Computed values

Calculations on the (11-26) surface of CuSiP in R3m with r2SCAN yield a surface energy γ of 0.73 J m⁻².
Calculations on the (210) surface of RhSnSbO6 in P42nm with r2SCAN (remark: may be polar) yield a surface energy γ of 1.66 J m⁻².
Calculations on a (110)-oriented surface of Ta₄NbRe₃ in P4/mmm with PBEsol yield a surface energy γ of 3.23 J m⁻².
Calculations on a (110)-oriented surface of copper(I) sulfide (Cu₂S) in Pn3̄m with r2SCAN+rVV10 yield a surface energy γ of 0.25 J m⁻².
With r2SCAN+rVV10, we obtain for a (112̄)-oriented surface of HgIn₆Te₄ in P1̄ a surface energy γ of 0.37 J m⁻².
With r2SCAN, we obtain for a (103)-oriented surface of Sc₂SbO₂ in I4/mmm a surface energy γ of 0.84 J m⁻².
With r2SCAN+U, we obtain for a (001)-oriented surface of Pt₂TiO₄ in I4₁/amd a surface energy γ of 0.73 J m⁻².
With r2SCAN+rVV10, we obtain for a (101)-oriented surface of RaPrCuS₃ in Pnma a surface energy γ of 0.86 J m⁻².
Calculations on the (100) surface of FeNiPtCu in Pmmm with r2SCAN yield a surface energy γ of 2.15 J m⁻².
Calculations on the (110) surface of Hf2NbAl in Cmcm with r2SCAN yield a surface energy γ of 1.97 J m⁻².
With r2SCAN, we obtain for a (011̄1)-oriented surface of GaGeP in P3m1 (remark: may be polar) a surface energy γ of 1.13 J m⁻².
With r2SCAN, we obtain for a (011̄3)-oriented surface of YHfONTe in P3̄m1 a surface energy γ of 0.75 J m⁻².
Calculations on a (110)-oriented surface of Cs₆Ti₂O₇ in P2₁/c with r2SCAN yield a surface energy γ of 0.31 J m⁻².
Calculations on a (331)-oriented surface of LiAgSb in F4̄3m with r2SCAN (remark: perhaps lowered by a distortion) yield a surface energy γ of 0.58 J m⁻².
With r2SCAN+rVV10, we obtain for a (150)-oriented surface of LiIn₃GaP₃TeS in C2 a surface energy γ of 0.71 J m⁻².
Calculations on a (112̄1)-oriented surface of W₂ReC₃ in P6̄2c with r2SCAN yield a surface energy γ of 3.75 J m⁻².
With PBEsol, we obtain for a (101̄1)-oriented surface of MgAl₃ in R3̄m a surface energy γ of 0.91 J m⁻².
Calculations on a (213)-oriented surface of Zn₂GeSiSb₄ in I4̄ with r2SCAN yield a surface energy γ of 0.66 J m⁻².
Calculations on a (112)-oriented surface of Y₂BiTe₄ in Imma with r2SCAN+rVV10 yield a surface energy γ of 0.45 J m⁻².
Calculations on the (0001) surface of Hg2Sn in P-3m1 with r2SCAN+rVV10 yield a surface energy γ of 0.30 J m⁻².
Calculations on the (101) surface of TlPbZrTaO6 in Pmn21 with r2SCAN yield a surface energy γ of 0.82 J m⁻².
With r2SCAN, we obtain for a (0001)-oriented surface of Ga₉ON₇ in P3m1 a surface energy γ of 0.33 J m⁻².
Calculations on the (110) surface of Ba2Si3O6(TeO3)2 in P213 with r2SCAN yield a surface energy γ of 0.73 J m⁻².
With r2SCAN+rVV10, we obtain for a (010)-oriented surface of CoGeTe in P2₁/c (spin-paired calculation) a surface energy γ of 1.36 J m⁻².